Simulation summary

Task: estimate the r²SCAN result for an ordered alloy with B on 1 of 4 Al sites in AlN (P63mc) (wurtzite structure, neutral Al3BN4 cell of symmetry P3m1, B fills whole (0001) planes, in tension along [0001], other stresses relaxed).
Answer: stored elastic energy at 1% elongation 1.3 meV per atom, stored elastic energy at 2.5% elongation 8.5 meV per atom, stored elastic energy at 5% elongation 33.8 meV per atom, stored elastic energy at 7.5% elongation 74.7 meV per atom, stored elastic energy at 10% elongation 129.3 meV per atom and stored elastic energy at 12.5% elongation 194.3 meV per atom

Task: estimate the r²SCAN result for an ordered alloy with carbon at a site fraction x = 1/8 on the gallium sublattice of GaAs (F-43m) (Ga7CAs8 (F-43m), uncharged cell, pure shear stress on (111) along [11-2], other stresses zero).
Answer: energy increase ΔE relative to the unsheared crystal at 21% shear strain 83.5 meV per atom, energy increase ΔE relative to the unsheared crystal at 24.5% shear strain 108.0 meV per atom, energy increase ΔE relative to the unsheared crystal at 28% shear strain 133.7 meV per atom, energy increase ΔE relative to the unsheared crystal at 31.5% shear strain 159.6 meV per atom and energy increase ΔE relative to the unsheared crystal at 35% shear strain 185.1 meV per atom

Q: What does r²SCAN give for SiO2 (P3121) (α-quartz structure, uniaxial tension along [10-1-1], all other stress components relaxed) (remark: the indices depend on the axes' setting, which may be turned 180° about c from the usual one)?
A: The stored elastic energy at 1% elongation is 0.5 meV per atom, the stored elastic energy at 2.5% elongation is 3.1 meV per atom, the stored elastic energy at 3.8% elongation is 6.9 meV per atom, the stored elastic energy at 4.4% elongation is 9.3 meV per atom and the stored elastic energy at 4.7% elongation is 10.5 meV per atom.